intermediate in the aqueous cleavage of the In-O bond of In(OH)2(H2O)-OSn(OH)3 (a cluster model of an oxide of In, Ga, Zn or Sn, such as IGZO or ITO) by F⁻, 3 further explicit waters, etchant at 1 mol/L, a path on which the metal first binds the new group; at this point: with the bond whole and a new group other than water on the metal / ωB97M-V/SMD//B3LYP-D4 / In-F Wiberg bond order (new bond): 0.42